Calculated properties

non-crystalline Te-Ge-Si (24 at.% Ge and 10 at.% Si, balance Te); hybrid DFT (HSE06) (remark: a learned potential made the glass); calculated band gap Eg excluding band-tail states: 1.375 eV
non-crystalline Te-As-Si (16 at.% As and 8 at.% Si, balance Te); r2SCAN+D3 (remark: a learned potential made the glass); calculated band gap Eg excluding band-tail states: 1.009 eV
non-crystalline Te-Ge (26 at.% Ge, balance Te); r2SCAN+D3 (remark: a learned potential made the glass); calculated band gap Eg excluding band-tail states: 0.949 eV
non-crystalline Se-Si (15 at.% Si, balance Se); r2SCAN+D3 (remark: a learned potential made the glass); calculated band gap Eg excluding band-tail states: 1.834 eV
non-crystalline As-S-Ga (43 at.% S and 7 at.% Ga, balance As); hybrid DFT (HSE06) (remark: a learned potential made the glass); calculated band gap Eg excluding band-tail states: 2.065 eV
amorphous As46S54; hybrid DFT (HSE06) (remark: a learned potential made the glass); calculated band gap Eg excluding band-tail states: 2.546 eV
amorphous Si17S83; hybrid DFT (HSE06) (remark: a learned potential made the glass); calculated band gap Eg excluding band-tail states: 3.499 eV
non-crystalline As-Te-Sb (42 at.% Te and 13 at.% Sb, balance As); hybrid DFT (HSE06) (remark: a learned potential made the glass); calculated band gap Eg excluding band-tail states: 1.344 eV
non-crystalline As-Se-S-Si (22.4 at.% Se, 21.6 at.% S and 10 at.% Si, balance As); hybrid DFT (HSE06) (remark: a learned potential made the glass); calculated band gap Eg excluding band-tail states: 2.291 eV
non-crystalline Se-Ge (37 at.% Ge, balance Se); hybrid DFT (HSE06) (remark: a learned potential made the glass); calculated band gap Eg excluding band-tail states: 2.160 eV
non-crystalline Te-As-Ge (27 at.% As and 9 at.% Ge, balance Te); hybrid DFT (HSE06) (remark: a learned potential made the glass); calculated band gap Eg excluding band-tail states: 1.335 eV
non-crystalline As-Te-Si (42 at.% Te and 10 at.% Si, balance As); r2SCAN+D3 (remark: a learned potential made the glass); calculated band gap Eg excluding band-tail states: 1.146 eV
non-crystalline Se-As-S-Ge-Si (22 at.% As, 20.1 at.% S, 16 at.% Ge and 9 at.% Si, balance Se); hybrid DFT (HSE06) (remark: a learned potential made the glass); calculated band gap Eg excluding band-tail states: 2.214 eV
non-crystalline Te-Ge (35 at.% Ge, balance Te); hybrid DFT (HSE06) (remark: a learned potential made the glass); calculated band gap Eg excluding band-tail states: 1.207 eV
amorphous Si16Te57.1Se26.9; r2SCAN+D3 (remark: a learned potential made the glass); calculated band gap Eg excluding band-tail states: 1.232 eV
non-crystalline As-Se-Te-Si (32.3 at.% Se, 20.7 at.% Te and 7 at.% Si, balance As); r2SCAN+D3 (remark: a learned potential made the glass); calculated band gap Eg excluding band-tail states: 1.447 eV